Hf₄SnS₃Se₇ (space group P3m1) by rVV10 -> Voigt–Reuss–Hill shear modulus 22.24 GPa, Young's modulus (Voigt–Reuss–Hill average) 55.41 GPa, stiffness matrix element C11 115.6 GPa, stiffness matrix element C12 25.94 GPa
ZrNb₇Ni intermetallic (space group Imm2) by PET-OMat-S (machine-learned potential) -> Voigt–Reuss–Hill shear modulus 27.73 GPa, Young's modulus (Voigt–Reuss–Hill average) 78.67 GPa, highest Γ-point phonon frequency of the simulation cell 224.0 cm-1, formation energy referenced to the I4/mmm phases of Zr₈Ni and Nb₈Ni 33.72 meV/atom, VRH Poisson's ratio 0.418, longitudinal wave velocity of the polycrystalline aggregate 4.900 km s⁻¹
iron ruthenium phosphide (FeRuP₂) (space group C2) by PET-OMat-S (machine-learned potential) -> Voigt–Reuss–Hill shear modulus 43.35 GPa, Young's modulus (Voigt–Reuss–Hill average) 120.5 GPa, formation energy referenced to the Immm phases of RuP and FeP 52.35 meV/atom, VRH Poisson's ratio 0.390, longitudinal wave velocity of the polycrystalline aggregate 5.839 km s⁻¹, polycrystalline shear wave velocity 2.480 km s⁻¹
V2Ni13 (space group P-1) by PET-OMat-S (machine-learned potential) -> Voigt–Reuss–Hill shear modulus 87.59 GPa, Young's modulus (Voigt–Reuss–Hill average) 229.4 GPa, VRH Poisson's ratio 0.309, longitudinal wave velocity of the polycrystalline aggregate 6.028 km s⁻¹, polycrystalline shear wave velocity 3.167 km s⁻¹, Debye temperature derived from elastic moduli 474.6 K
LuLi₃Ag₂ intermetallic (space group C2/m) by PET-OMAD-S (machine-learned potential) -> Voigt–Reuss–Hill shear modulus 17.90 GPa, Young's modulus (Voigt–Reuss–Hill average) 46.85 GPa, highest Γ-point phonon frequency of the simulation cell 342.2 cm-1, VRH Poisson's ratio 0.309, longitudinal wave velocity of the polycrystalline aggregate 3.239 km s⁻¹, polycrystalline shear wave velocity 1.703 km s⁻¹
MnPtSe₂S₂ (space group P2/m) by rev-vdW-DF2 (remark: not the ground state) -> Voigt–Reuss–Hill shear modulus 28.46 GPa, Young's modulus (Voigt–Reuss–Hill average) 71.67 GPa, highest Γ-point phonon frequency of the simulation cell 312.3 cm-1, maximum site-projected spin moment 2.799 μ_B, VRH Poisson's ratio 0.259
Ba₂Ag intermetallic (space group Pnma) by PET-MAD-S 1.6 (machine-learned potential) -> Voigt–Reuss–Hill shear modulus 6.64 GPa, Young's modulus (Voigt–Reuss–Hill average) 16.96 GPa, VRH Poisson's ratio 0.277, longitudinal wave velocity of the polycrystalline aggregate 2.181 km s⁻¹, polycrystalline shear wave velocity 1.211 km s⁻¹, Debye temperature derived from elastic moduli 111.5 K
Sr2AgSbO6 (space group I4/m) by r2SCAN -> Voigt–Reuss–Hill shear modulus 24.51 GPa, Young's modulus (Voigt–Reuss–Hill average) 69.05 GPa, stiffness matrix element C11 215.0 GPa, stiffness matrix element C12 108.1 GPa, stiffness matrix element C13 81.30 GPa, stiffness matrix element C33 175.1 GPa
Sr2UNiO6 (space group Fm-3m) by PBEsol+U -> Voigt–Reuss–Hill shear modulus 49.69 GPa, Young's modulus (Voigt–Reuss–Hill average) 133.1 GPa, stiffness matrix element C11 223.1 GPa, stiffness matrix element C12 95.06 GPa, stiffness matrix element C44 41.91 GPa, highest Γ-point phonon frequency of the simulation cell 727.0 cm-1
Co₄NiPt₄Cu intermetallic (space group Cm) by PET-OMat-S (machine-learned potential) -> Voigt–Reuss–Hill shear modulus 69.80 GPa, Young's modulus (Voigt–Reuss–Hill average) 187.6 GPa, highest Γ-point phonon frequency of the simulation cell 255.8 cm-1, formation energy referenced to the Cm phases of Co₄Ni₅Cu and Co₄Pt₅Cu -14.80 meV/atom, VRH Poisson's ratio 0.344, longitudinal wave velocity of the polycrystalline aggregate 4.514 km s⁻¹
LuHOSe (space group P21/m) by PBEsol -> Voigt–Reuss–Hill shear modulus 28.88 GPa, Young's modulus (Voigt–Reuss–Hill average) 76.28 GPa, VRH Poisson's ratio 0.321, longitudinal wave velocity of the polycrystalline aggregate 3.880 km s⁻¹, polycrystalline shear wave velocity 1.993 km s⁻¹
Zr3TeSe2 (space group R32) by r2SCAN -> Voigt–Reuss–Hill shear modulus 69.07 GPa, Young's modulus (Voigt–Reuss–Hill average) 172.4 GPa, formation energy referenced to the P6̄m2 phases of ZrTe and ZrSe 48.34 meV/atom, VRH Poisson's ratio 0.248, longitudinal wave velocity of the polycrystalline aggregate 5.361 km s⁻¹, polycrystalline shear wave velocity 3.103 km s⁻¹
Co₃Pt₂Cu₇ intermetallic (space group P2/m) by EAM (force field) -> Voigt–Reuss–Hill shear modulus 57.18 GPa, Young's modulus (Voigt–Reuss–Hill average) 153.3 GPa, highest Γ-point phonon frequency of the simulation cell 289.6 cm-1, formation energy referenced to the Cmmm phases of Co₅Cu₇ and Pt₅Cu₇ -22.74 meV/atom, VRH Poisson's ratio 0.341, longitudinal wave velocity of the polycrystalline aggregate 4.438 km s⁻¹
RuCuZn₂ intermetallic (space group Fm3̄m) by PET-OMat-S (machine-learned potential) -> Voigt–Reuss–Hill shear modulus 47.80 GPa, Young's modulus (Voigt–Reuss–Hill average) 129.6 GPa, stiffness matrix element C11 172.9 GPa, stiffness matrix element C12 138.4 GPa, stiffness matrix element C44 91.73 GPa, VRH Poisson's ratio 0.356
Pd₆AuZn₂ intermetallic (space group Fmmm) by MACE-MPA-0 (machine-learned potential) -> Voigt–Reuss–Hill shear modulus 46.73 GPa, Young's modulus (Voigt–Reuss–Hill average) 126.6 GPa, VRH Poisson's ratio 0.355, longitudinal wave velocity of the polycrystalline aggregate 4.234 km s⁻¹, polycrystalline shear wave velocity 2.009 km s⁻¹, Debye temperature derived from elastic moduli 270.5 K
RbKAu2S2 (space group Amm2) by PBEsol -> Voigt–Reuss–Hill shear modulus 7.18 GPa, Young's modulus (Voigt–Reuss–Hill average) 18.64 GPa, VRH Poisson's ratio 0.298